Calculated properties

Task: estimate the r2SCAN on HSE06 geometries result for the Mg<sub>Si</sub> defect in 3C-SiC (F-43m) (3C polytype, charge +1, spin 3/2, about Td symmetry, nucleus: C with 4 Si at 1.88 to 1.89 Å, 2.92 Å from the atom with the most spin, mean of 12 alike) (remark: in a test radical the isotropic part was over 25% off the all-electron value).
Answer: isotropic HFCC for ¹³C 4.27 MHz and ¹³C anisotropic hyperfine parameter b (A∥ = a + 2b) 2.08 MHz